Simulation summary

formula  space group  case  functional  remark  result
GaAs  F-43m  interstitial H at the Ga core of the 90° Shockley partial, Burgers vector 1/6⟨112⟩, line along ⟨110⟩, glide plane (111), core structure: glide set, with the double-period reconstruction, one defect per 16.0 Å of line  r2SCAN  -  distance between H and its closest neighboring atom at the core, charge +1 1.65 Å; net atomic charge of H at the dislocation core from Löwdin population analysis, charge state +1 -0.12 e; distance of the lowest-energy site from the dislocation core centre, charge state +1 1.8 Å; percentage excess in Voronoi volume, in the pristine core, at its preferred site in charge state +1 -0.4 %
cubic Pd  No. 225  hydrogen interstitial at an edge dislocation with Burgers vector b = 1/2⟨110⟩, Burgers vector 1/2⟨110⟩, line along ⟨112⟩, glide plane (111), one defect per 9.5 Å of line  PBEsol  -  nearest-neighbor distance of H at the dislocation core 1.84 Å; Löwdin atomic charge of H at the dislocation core -0.11 e; core-centre distance of the minimum-energy site 5.3 Å; excess Voronoi volume of its most stable site in the clean dislocation core 4.9 %
W  Im-3m  interstitial H at the ⟨100⟩ edge dislocation, Burgers vector ⟨100⟩, line along ⟨011⟩, glide plane (011), one defect per 8.9 Å of line  PBEsol  -  H nearest-neighbour distance in bulk 1.83 Å; Löwdin atomic charge on H (bulk) -0.12 e
SiC  P63mc  interstitial H at the threading edge (a-type) dislocation, 4H polytype, Burgers vector 1/3⟨11-20⟩, line along [0001], glide plane (1-100), lowest core structure found, one defect per 10.1 Å of line  r2SCAN  -  d_min(H–X) in bulk, X = any neighboring atom, charge state +1 1.11 Å; Löwdin atomic charge on H in the bulk (q = +1) 0.26 e
GaN  P63mc  H on N's site at the perfect basal screw dislocation, Burgers vector 1/3⟨11-20⟩, line along ⟨11-20⟩, core structure: shuffle set, in the middle of a six-membered ring, one defect per 12.7 Å of line  r2SCAN  -  distance between H and its closest neighboring atom at the core, charge +2 1.73 Å; net atomic charge of H at the dislocation core from Löwdin population analysis, charge state +2 -0.13 e; distance of the lowest-energy site from the dislocation core centre, charge state +2 2.4 Å; percentage excess in Voronoi volume, in the pristine core, at its preferred site in charge state +2 0.4 %
cubic Ge  No. 227  H interstitial at the Lomer dislocation, Burgers vector 1/2⟨110⟩, line along ⟨110⟩, glide plane (001), core structure: 5/7 ring, one defect per 16.1 Å of line  r2SCAN  the crystal between the cell's cores is strongly sheared  d_min(H–X) in bulk, X = any neighboring atom, charge state +1 1.66 Å; Löwdin atomic charge on H in the bulk (q = +1) -0.07 e